Computed values

## glassy InGaZnO₄, O atom (bonded to 1 In, 1 Ga and 1 Zn; to 2 In, 1 Ga and 1 Zn without the defect; 2.95 Å from the defect) at an O vacancy (charge 0; the missing O was bonded to 2 In and 2 Zn; nearest metals In at 1.4 Å, Zn at 1.8 Å, In at 2.4 Å, Zn at 2.8 Å and In at 3.8 Å)
LAK on r2SCAN geometries results
remark: such values missed their lab check; a learned potential made the glass
quadrupole coupling C_Q of ¹⁷O: 4.48 MHz